Computed values

At the detailed balance with unit sticking on RPBE//rev-vdW-DF2 level, HCHO adsorbed on Mo(111) (remark: the same calculation in rev-vdW-DF2 missed its lab check on binding energies) shows a log10 of the desorption rate constant in s⁻¹ at 200 °C of 1.8, a log10 of the desorption rate constant in s⁻¹ at 300 °C of 4.4 and a log10 of the desorption rate constant in s⁻¹ at 400 °C of 6.2.